Calculated properties

Formula	Space group	System	Theory	Isomer shift against a source of ¹⁸⁹Ir (Os) [mm/s]
OsHfAs	P-62m	189Os Mössbauer spectrum	DFT-r2SCAN	0.73